Task: estimate the DFT-r2SCAN result for HfPdCuAl in F-43m, No. 216.
Answer: interband ε2 (3 eV) 11 and interband ε2 (5 eV) 13

Task: estimate the r²SCAN+U result for Li$_{2}$Fe(CO$_{3}$)(PO$_{4}$) in P-1, No. 2.
Answer: distance to the next valence band of its spin 0.03 eV